G0W0@r2SCAN (with r2SCAN's spin-orbit coupling added) predicts that Li2NbS3 (P-1) has a computed smallest direct gap from G0W0 with spin-orbit coupling of 1.10 eV and a computed offset of the smallest direct gap above the band gap in G0W0 with SOC of 0.10 eV.
G0W0@r2SCAN (with r2SCAN's spin-orbit coupling added) predicts that Ca2ScNbO6 (R3) has a computed smallest direct gap from G0W0 with spin-orbit coupling of 5.77 eV and a computed offset of the smallest direct gap above the band gap in G0W0 with SOC of 0.06 eV.
G0W0@r2SCAN (with r2SCAN's spin-orbit coupling added) gives BeBr2 (Ibam) a computed smallest direct gap from G0W0 with spin-orbit coupling of 8.01 eV and a computed offset of the smallest direct gap above the band gap in G0W0 with SOC of 0.00 eV.
G0W0@r2SCAN (with r2SCAN's spin-orbit coupling added) predicts that defect chalcopyrite HgGa2Se4 (I-4) has a computed smallest direct gap from G0W0 with spin-orbit coupling of 1.97 eV and a computed offset of the smallest direct gap above the band gap in G0W0 with SOC of 0.00 eV.
G0W0@r2SCAN (with r2SCAN's spin-orbit coupling added) gives Na2SnP2 (Cmc21) a computed smallest direct gap from G0W0 with spin-orbit coupling of 1.10 eV and a computed offset of the smallest direct gap above the band gap in G0W0 with SOC of 0.00 eV.
G0W0@r2SCAN predicts that Sc4O4(OH)3F (Pm) has a computed smallest direct gap from G0W0 with spin-orbit coupling of 7.66 eV and a computed offset of the smallest direct gap above the band gap in G0W0 with SOC of 0.03 eV.
G0W0@r2SCAN predicts that LiBeP (P63mc) has a computed smallest direct gap from G0W0 with spin-orbit coupling of 2.89 eV and a computed offset of the smallest direct gap above the band gap in G0W0 with SOC of 0.42 eV.
G0W0@r2SCAN (with r2SCAN's spin-orbit coupling added) gives KGa3 (I-4m2) a computed smallest direct gap from G0W0 with spin-orbit coupling of 0.72 eV and a computed offset of the smallest direct gap above the band gap in G0W0 with SOC of 0.12 eV.